Within AM05, a Te atom occupying an As lattice site (site 1 of 5) in rhombohedral Al4Ga3P2As5 (R3m, No. 160) (1 in 15) (remark: doubtful: it includes the strain energy of another functional's geometry) is found to have a substitution energy E_sub of 1.1 eV.
Within r2SCAN+SOC, Li substituting for Cu in AuCu3 (P63/mmc) (1 in 18) (remark: doubtful: it includes the strain energy of another functional's geometry) is found to have a substitution energy E_sub of -0.6 eV.
A Re atom occupying an Ag lattice site in L12 AgPt3 (Pm-3m, No. 221) (1 in 8) was studied in MACE-MPA-0 (machine-learned potential), where its substitution energy E_sub equals -1.5 eV.
Within r2SCAN+rVV10, a Sc atom occupying an Y lattice site (15-fold site) in hexagonal Co12Y2P7 (P-6, No. 174) (1 in 4) (remark: doubtful: it includes the strain energy of another functional's geometry) is found to have a substitution energy E_sub of -0.1 eV.
Within HSE06, a S atom occupying an O lattice site (next to 4 Ca and 2 Sr) in monoclinic ordered Sr0.2Ca0.8O (C2/m, No. 12) (1 in 15) is found to have a substitution energy E_sub of 2.9 eV.
Within PBEsol+D3, a S atom occupying an O lattice site (next to 1 Mg, 2 Sn and 1 Zn) in monoclinic Sn2Zn3MgO8 (C2/m, No. 12) (1 in 16) (remark: doubtful: it includes the strain energy of another functional's geometry) is found to have a substitution energy E_sub of 3.0 eV.
A Si atom occupying an Al lattice site (4-fold site) in orthorhombic Al3GaCu4Y2 (C222, No. 21) (1 in 9) was studied in PBEsol, where its substitution energy E_sub equals -0.2 eV.
Within r2SCAN, a N atom occupying an O lattice site (site 1 of 2) in orthorhombic Ti2O3 (Immm, No. 71) (1 in 27) is found to have a substitution energy E_sub of 1.9 eV.
Within PBEsol, a P atom occupying a Se lattice site in parkerite-type Bi2Rh3Se2 (1 in 8) is found to have a substitution energy E_sub of 0.1 eV.
Within HSE06, an Au atom occupying an Ag lattice site in rhombohedral AgKF6 (R-3m, No. 166) (1 in 4) (remark: doubtful: it includes the strain energy of another functional's geometry) is found to have a substitution energy E_sub of -2.0 eV.
A Ta atom occupying a Zr lattice site in tetragonal Mn4ZrCaSi4 (P4/mmm, No. 123) (1 in 4) was studied in HSE06 (remark: doubtful: it includes the strain energy of another functional's geometry), where its substitution energy E_sub equals 2.3 eV.
Sb substituting for P in HgAsP (R3m) (1 in 16) was studied in PBEsol (remark: doubtful), where its substitution energy E_sub equals 0.0 eV.